zinc-blende ZnSe (F-43m), $\mathrm{Pb_{Zn}}$ center by DD-RSH-CAM -> d$_{min}$(Pb–Se), q = +2 2.62 Å, Δr(Pb) from the lattice site, q = +2 0.08 Å, d$_{min}$(Pb–Se), q = +1 2.73 Å, Δr(Pb) from the lattice site, q = +1 0.06 Å, d$_{min}$(Pb–Se), q = 0 2.79 Å, Δr(Pb) from the lattice site, q = 0 0.30 Å
elementary step Al(C$_2$H$_5$)$_3$Br* → Al(C$_2$H$_5$)$_3$* + Br* on D0₂₃-type ZrAl$_3$(110) with Al termination by rev-vdW-DF2 (remark: this method missed its lab check) -> forward barrier E$_a$,fwd, referenced to the adsorbed reactant 0.43 eV